Calculated properties

B2O3 (Fdd2) / DFT (r2SCAN) / hydrostatic piezoelectric coefficient 4.0 pC/N / least principal strain coefficient in a field along the polar axis -2.2 pC/N / largest piezoelectric shear coefficient 5.7 pC/N
TbNa3Cl6 (R3, rhombohedral) / DFT (r2SCAN) / hydrostatic piezoelectric coefficient 1.1 pC/N / least principal strain coefficient in a field along the polar axis -1.3 pC/N / largest piezoelectric shear coefficient 4.1 pC/N / largest coupling of a shear thickness vibration 0.3 %
rhombohedral perovskite CsGeCl3 / DFT (r2SCAN) / hydrostatic piezoelectric coefficient 23.0 pC/N / least principal strain coefficient in a field along the polar axis 4.2 pC/N / largest piezoelectric shear coefficient 13.6 pC/N / largest coupling of a shear thickness vibration 2.5 %
defect chalcopyrite Al2CdS4 (I-4, tetragonal) / DFT (r2SCAN) / hydrostatic piezoelectric coefficient 0.0 pC/N / largest piezoelectric shear coefficient 10.1 pC/N / largest coupling of a shear thickness vibration 3.3 %
TiRb2OCl4 (P4mm, tetragonal) / r²SCAN+rVV10 / hydrostatic piezoelectric coefficient 8.3 pC/N / least principal strain coefficient in a field along the polar axis -7.7 pC/N / largest piezoelectric shear coefficient 24.0 pC/N / largest coupling of a shear thickness vibration 9.6 %
OsBaNa2H6 (F-43m, cubic) / DFT (r2SCAN) / hydrostatic piezoelectric coefficient 0.0 pC/N / largest piezoelectric shear coefficient 21.0 pC/N / largest coupling of a shear thickness vibration 8.8 %
langasite-type TaGa3Ba3Si2O14 / DFT (r2SCAN) / hydrostatic piezoelectric coefficient 0.0 pC/N / largest piezoelectric shear coefficient 10.9 pC/N / largest coupling of a shear thickness vibration 4.8 %
α-KBH4 (F-43m, cubic) / DFT (r2SCAN) / hydrostatic piezoelectric coefficient 0.0 pC/N / largest piezoelectric shear coefficient 4.8 pC/N / largest coupling of a shear thickness vibration 0.5 %
GaY3S6 (Cmc21, orthorhombic) / DFT (r2SCAN) / hydrostatic piezoelectric coefficient 1.2 pC/N / least principal strain coefficient in a field along the polar axis -1.4 pC/N / largest piezoelectric shear coefficient 2.9 pC/N / largest coupling of a shear thickness vibration 0.3 %
Na2O2 (P-62m) / DFT (r2SCAN) / hydrostatic piezoelectric coefficient 0.0 pC/N / largest piezoelectric shear coefficient 4.8 pC/N / largest coupling of a shear thickness vibration 1.9 %
KGe3TaO9 (P-6c2, hexagonal) / DFT (r2SCAN) / hydrostatic piezoelectric coefficient 0.0 pC/N / largest piezoelectric shear coefficient 1.4 pC/N / largest coupling of a shear thickness vibration 0.1 %
KNO3 (R3m) / DFT (r2SCAN) / hydrostatic piezoelectric coefficient 17.8 pC/N / least principal strain coefficient in a field along the polar axis -4.0 pC/N / largest piezoelectric shear coefficient 27.2 pC/N / largest coupling of a shear thickness vibration 11.6 %
BiAcSb2O8 (C2, monoclinic) / DFT (r2SCAN) / hydrostatic piezoelectric coefficient 6.0 pC/N / least principal strain coefficient in a field along the polar axis -1.8 pC/N / largest piezoelectric shear coefficient 48.9 pC/N / largest coupling of a shear thickness vibration 26.9 %
GaLiCl4 (I-4, tetragonal) / r²SCAN+rVV10 / hydrostatic piezoelectric coefficient 0.0 pC/N / largest piezoelectric shear coefficient 30.0 pC/N / largest coupling of a shear thickness vibration 4.9 %
Li3AsSe4 (I-42m, tetragonal) / DFT (r2SCAN) / hydrostatic piezoelectric coefficient 0.0 pC/N / largest piezoelectric shear coefficient 13.0 pC/N / largest coupling of a shear thickness vibration 1.4 %
Li2ZnI4 (Pmn21) / r²SCAN+rVV10 / hydrostatic piezoelectric coefficient 1.9 pC/N / least principal strain coefficient in a field along the polar axis -7.5 pC/N / largest piezoelectric shear coefficient 14.4 pC/N / largest coupling of a shear thickness vibration 3.1 %